single Ir adatom on 1.5% biaxially tensile-strained Mo(110) by r2SCAN+rVV10 -> adatom–Mo bond length (shortest) at the most stable site 2.43 Å, vertical distance above the outermost atom of the clean surface, at the minimum-energy site 1.76 Å, Bader charge at the lowest-energy site -0.88 e, abs(m$_s$) of the adatom from Hirshfeld partitioning, lowest-energy adsorption site 0.00 μ_B